With HSE06 ΔSCF on r2SCAN geometries, we obtain for an In atom (with a share of the trapped electrons; neighbours O at 2.09, 2.10, 2.21 and 2.29 Å; nearest metal In at 2.97 Å; 1.62 Å from the defect) at an O vacancy (charge 0; the missing O was bonded to 4 In; nearest metals In at 1.6 Å, In at 1.9 Å, In at 2.0 Å, In at 2.7 Å and In at 3.6 Å) in amorphous indium gallium zinc oxide with an atomic ratio of In:Ga:Zn = 4:1:1 (remark: not checked against measurements; a learned potential made the glass) a core-level In 3d binding-energy shift (relative to its element's mean in the defect-free film) of -0.20 eV. Calculations on an In atom (neighbours O at 2.06, 2.12, 2.14, 2.16 and 2.17 Å; nearest metal In at 3.19 Å) in amorphous In-Zn oxide (In:Zn = 5:1) (defect-free, quenched sample 3) with HSE06 ΔSCF on r2SCAN geometries (remark: not checked against measurements; a learned potential made the glass) yield a core-level In 3d binding-energy shift (relative to its element's mean in the defect-free film) of -0.10 eV.